First-principles data

ordered PbSnTe0.5S0.5Se in Pm
functional: r2SCAN meta-GGA
remark: doubtful: the gap is so narrow that the bands may be inverted
hole mass (harmonic mean over directions): 0.145 m_e

Ru6Ge2Si in P-6
functional: HSE06 hybrid DFT
density of states within about 0.2 eV of the Fermi level: 0.287 states/eV per atom